Computed values

r2SCAN meta-GGA run on FeSi-type CoSi, dilute Sb impurity finished: antimony heat of solution = 2.02 eV, enthalpy of dissolution per Sb atom at saturation = 2.21 eV, lattice volume change per dissolved antimony atom = 9.6 Å3, solution enthalpy difference (at saturation minus from the element) = 0.19 eV